Task: estimate the PBEsol result for the (010) surface of BaScCuSe3 (P21/m) (6.0 Å film).
Answer: ionization potential (IP) 4.35 eV

Q: What does PBEsol give for a slab model of the (100) surface of NbPt (about 9 Å thick, with Ti for the outermost Nb)?
A: The electronic DOS in a window of about ±0.2 eV centered on the Fermi energy is 1.344 states/eV per atom.

Task: estimate the PBEsol result for LaZn2In (Pmma).
Answer: V/N 21.5 A^3/atom

Q: What does HSE06 give for a Sc_Y center in rhombohedral Y2GaTe (R-3m) (1 in 14)?
A: The electronic DOS in a window of about ±0.4 eV centered on the Fermi energy is 0.323 states/eV per atom.

Task: estimate the SOGGA result for Ca2Pd6Ge3 (P-62m) (remark: doubtful: it includes the strain energy of another functional's geometry).
Answer: E_f -0.62 eV/atom

Q: What does HSE06 give for a V_Cd⁰ center in tetragonal CdHgZn2S4 (I-4) (32-atom cell, from the pure elements) (remark: doubtful: it includes the strain energy of another functional's geometry)?
A: The defect formation energy is 4.65 eV.

Task: estimate the MACE-MPA-0 (machine-learned potential) result for a Sc_Ca center (next to 12 Al and 4 Ca) in trigonal Ca3YAl8 (P3m1) (1 in 9).
Answer: substitution energy -0.14 eV

Task: estimate the rVV10 result for WSSe (Pmma).
Answer: hole eff. mass (directional harmonic avg.) 0.799 m_e

Q: What does LDA give for an orthorhombic ZrNb2Mo2(001) slab (Cmcm) (9.3 Å film)?
A: The work function is 4.29 eV.

Q: What does HSE06 give for a Sn_Ti center in inverse perovskite Ti3InN (16.7% Sn)?
A: The calculated E_LUMO − E_HOMO is 0.000 eV.

Q: What does PBEsol give for a Mn_Ni center in orthorhombic PtNiCuAl (Pmmm) (1 in 8)?
A: The lattice constant a is 3.542 angstrom, the lattice constant b is 3.744 angstrom, the c-axis length is 3.789 angstrom, the average of the 12 shortest interatomic distances from the doping site is 2.647 angstrom and the ΔV_atom/V_atom is 0.884 %.

Task: estimate the PBEsol result for an orthorhombic AuSnBi2(100) slab (Pmmn) (7.8 Å film) (remark: doubtful).
Answer: electronic DOS in a window of about ±0.2 eV centered on the Fermi energy 0.578 states/eV per atom

Q: What does PBEsol+DMFT give for a V_Co⁰ center in monoclinic Co2Hf3Si4 (C2/m) (27-atom cell)?
A: The largest long-lived d-shell local moment in the paramagnetic state is 0.194 μB and the maximum equal-time d-shell moment is 1.369 μB.

Task: estimate the SG4 result for triclinic Pt2Cu13 (P-1) (remark: doubtful: it includes the strain energy of another functional's geometry).
Answer: E_f -0.06 eV/atom

Task: estimate the r²SCAN result for an orthorhombic YbMgGe(100) slab (Pnma) (3.6 Å film) (remark: doubtful: the gap is so narrow that the bands may be crossed or inverted).
Answer: calculated Eg (direct) 0.109 eV

Task: estimate the r²SCAN result for Ag substituting for Cu in CuAsO4 (I-4) (1 in 4).
Answer: lattice constant a 5.709 angstrom, c-axis length 4.777 angstrom, average of the 4 shortest interatomic distances from the doping site 1.987 angstrom and ΔV_atom/V_atom 1.782 %

Task: estimate the r²SCAN+rVV10 result for trigonal Ni2CuAl2 (P3m1).
Answer: electronic DOS in a window of about ±0.2 eV centered on the Fermi energy 0.498 states/eV per atom

Task: estimate the r²SCAN result for As substituting for S (next to 2 Ac, 3 Na and 1 Y) in Na2AcYS4 (P2/m) (1 in 16).
Answer: total spin moment per cell 1 μB

Task: estimate the HSE06 result for cubic Mn2Rh6B (Fm-3m).
Answer: electronic DOS in a window of about ±0.2 eV centered on the Fermi energy 0.554 states/eV per atom, spin polarisation in the vicinity of the Fermi level -16.81 % and maximum local spin moment 4.397 μB

Task: estimate the PET-OMat-S (machine-learned potential) result for monoclinic ZrIr2Co (C2/m).
Answer: V/N 14.9 A^3/atom

Task: estimate the r²SCANh result for monoclinic PdSiSe3 (C2/m).
Answer: median of the energy distribution of optical transitions 5.076 eV

Task: estimate the r²SCAN result for a tetragonal Pb2SeTe(110) slab (P4/nmm) (9.4 Å film).
Answer: conduction band minimum below the vacuum level 3.64 eV

Task: estimate the HSE06 result for monoclinic SrAgCrTe3 (P21/m) (remark: doubtful: it includes the strain energy of another functional's geometry).
Answer: E_f -0.86 eV/atom

Q: What does PBEsol give for orthorhombic Pt3Ag7 (Pmm2)?
A: The E_f is 0.02 eV/atom.